Compound	System	Theory	Remark	C_Q(⁶⁷Zn) [MHz]
amorphous indium-zinc oxide (1:5 In:Zn)	Zn atom (bonded to 4 O; 3.69 Å from the defect) at an O vacancy (charge 0; the missing O was bonded to 1 In and 3 Zn; nearest metals Zn at 1.3 Å, Zn at 1.5 Å, Zn at 2.1 Å, In at 2.6 Å and In at 3.4 Å)	LAK on r2SCAN geometries	such values missed their lab check; a learned potential made the glass; includes a lasting rearrangement of the glass	36.8
amorphous indium-zinc oxide (1:2 In:Zn)	Zn atom (bonded to 4 O; 3.41 Å from the defect) at interstitial H (charge -1; as a hydroxyl; nearest metals Zn at 2.2 Å, Zn at 2.5 Å, Zn at 2.6 Å, In at 2.8 Å and In at 2.9 Å)	LAK on r2SCAN geometries	such values missed their lab check; a learned potential made the glass; it may ionize in a larger cell; metals trap two of the electrons, and in HSE06 such forms are almost never as stable as charge +1	28.3